{"formula": "BaZnO2", "sg": "P3_121", "case": "under uniaxial strain of -3.6% in the [0001] direction", "xc": "GGA-PBEsol", "E_strain [meV atom⁻¹]": 5.941, "applied uniaxial stress (σ > 0 for tension) [GPa]": -3.216}
{"formula": "Pd2Cl5F3", "sg": "Cm", "case": "-1.2% biaxial strain in the (001) plane", "xc": "GGA-PBEsol", "E_strain [meV atom⁻¹]": 1.181, "average in-plane stress (tensile positive) [GPa]": -0.859}
{"formula": "Ba2LaRuO6", "sg": "R-3", "case": "under uniaxial strain of -2% in the [11-20] direction", "xc": "PET-OMat-S (machine-learned potential)", "remark": "not the ground state", "E_strain [meV atom⁻¹]": 0.708, "applied uniaxial stress (σ > 0 for tension) [GPa]": -1.316}
{"formula": "M'-type YTaO4", "case": "applied [010]–[100] shear of +1.5%", "xc": "PET-MAD-S 1.6 (machine-learned potential)", "E_strain [meV atom⁻¹]": 0.651, "tangential stress [GPa]": 1.109}
{"formula": "PbTe", "sg": "P6_3/mmc", "case": "-1.2% (11-20) biaxial strain", "xc": "GGA-PBEsol", "E_strain [meV atom⁻¹]": 1.630, "average in-plane stress (tensile positive) [GPa]": -0.617}
{"formula": "ordered Mg0.5Cd0.5S", "sg": "P3m1", "case": "-3% axial strain along [1-100] at fixed cross-section", "xc": "CHGNet 0.3.0+D3(BJ) (machine-learned potential)", "E_strain [meV atom⁻¹]": 5.001, "applied uniaxial stress (σ > 0 for tension) [GPa]": -2.138}
{"formula": "Cu2GeS2Te", "sg": "Imm2", "case": "under uniaxial strain of +1% in the [010] direction", "xc": "GGA-PBEsol", "E_strain [meV atom⁻¹]": 0.608, "applied uniaxial stress (σ > 0 for tension) [GPa]": 0.955}
{"formula": "AgCu2SbTe4", "sg": "I-42m", "case": "+1.5% (110) biaxial strain", "xc": "MACE-MPA-0 (machine-learned potential)", "E_strain [meV atom⁻¹]": 2.610, "average in-plane stress (tensile positive) [GPa]": 0.904}